CrITe2 (C2/m), I(Te) (q = 0) (next to 1 Cr and 2 Te), 24-atom cell | r2SCAN+rVV10 (remark: doubtful: the moment doesn't fit the electron count, so bands are partly filled on this k-mesh) | total spin moment per cell: 16.21 Bohr magnetons | maximum site-projected spin moment: 3.322 Bohr magnetons
ordered HgSn0.5Si0.5P2 (Ama2) | GGA-PBEsol | average volume per atom: 23 Å^3/atom
CaAu2In (Fm-3m), neutral Au-on-In antisite, 32-atom cell | HSE12 | D(E) averaged from about 0.4 eV below to about 0.4 eV above E_F: 0.292 states/eV per atom
La2Co3RhPt6 (C2/m) | r²SCAN (remark: not the ground state) | magnetization M: 0.6 μ_B/atom
Fe5Ir (Cmmm) | SevenNet-0 (machine-learned potential) | average volume per atom: 12 Å^3/atom
Ni3TiZn2(110) slab (P4/mmm), 7.7 Å film | r²SCAN | mean nearest-neighbour distance: 2.446 Å | film thickness measured between the outermost atomic centers: 6.455 Å | minimum interatomic distance: 2.372 Å
AgAl2CuPtRhTi2 (I-4) | HISS+SOC | D(E) averaged from about 0.4 eV below to about 0.4 eV above E_F: 0.389 states/eV per atom
ordered HfPtS1.5Se2.5, V(Se) (q = 0) (site 2 of 3) in a sheet, 36-atom cell | HSE06 | computed max. energy gap near E_F: 1.305 eV | computed E_LUMO − E_HOMO: 1.305 eV
C2MoNb2Ta (P3m1), Sn(Ta), 1 in 4 | AM05 | D(E) averaged from about 0.4 eV below to about 0.4 eV above E_F: 0.386 states/eV per atom
Zr2PS2 (R-3m), sheet, 1 layer | rVV10 | vacuum work function: 5.6 eV
Nb6Ti2Zr(001) slab (C2/m), 14.0 Å film | WC (remark: doubtful: it includes the strain energy of another functional's geometry) | γ_surf: 2.3 J/m^2
Ga4Al3InAs4Sb4 (Cm) | GGA-PBEsol | average volume per atom: 27 Å^3/atom